Calculations on an O atom (bonded to 1 In, 1 Ga and 1 Zn; 3.21 Å from the defect) at an O vacancy (charge 0; the missing O was bonded to 1 In, 1 Ga and 1 Zn; nearest metals Zn at 2.2 Å, In at 2.2 Å, Ga at 2.6 Å, Zn at 3.2 Å and Zn at 3.3 Å) in low-density amorphous structure of InGaZnO4 at 5.53 grams per cubic centimetre with LAK on r2SCAN geometries (remark: such values missed their lab check; a learned potential made the glass; it may ionize in a larger cell) yield an electric quadrupole coupling constant C_Q of the O-17 nucleus of 5.19 MHz.